Computed values

Crystal, Space group, System, lab value, Theory, Remark, Ionization potential (IP) [eV]
MgZn3O4, "Cm, no. 8", "(010)-oriented surface, 6.6 Å slab", -, HSE06@PBE, -, 7.42
HfSiO4, Cmmm, "(010) surface, 6.5 Å film", -, DFT (PBEsol), -, 7.34
thallium bismuth diselenide, "R-3m, no. 166", "(11-20)-oriented surface, 8.6 Å slab", -, DFT (PBEsol), -, 4.76
Sc2OSSe, "P63mc, no. 186", "(11-20)-oriented surface, 5.3 Å slab", -, DFT (LDA), -, 5.24
zinc blende indium monoantimonide, "F-43m, no. 216", "(110)-oriented surface, 4.6 Å slab", "ionisation energy = 4.77 eV (single crystal, (110) face, 300 K, p-type, 5e14 cm-3, photoelectric emission)", DFT (PBE), -, 4.73
SnGeSeTe, "R3m, no. 160", "(11-20)-oriented surface, 4.2 Å slab", -, DFT (LDA), -, 4.84
GaAl3N4, "Cm, no. 8", "(010)-oriented surface, 6.3 Å slab", -, DFT (PBEsol), -, 5.91
Li4NH, -, "(001) film, about 10 Å thick, with Ag for the outermost Li", -, PBE0@PBE, -, 5.94
HgZnTe2, "R3m, no. 160", "(11-20)-oriented surface, 6.7 Å slab", -, DFT (PBE), -, 5.00
AlGaPAs, "Pmc21, no. 26", "(010)-oriented surface, 6.8 Å slab", -, MS2, -, 5.41
AlBAs2, "R3m, no. 160", "(11-20)-oriented surface, 5.5 Å slab", -, LAK, -, 4.41
PbSn3O4, "Pmm2, no. 25", "2D sheet, number of layers: 2", -, PBE+D3(BJ), doubtful, 4.93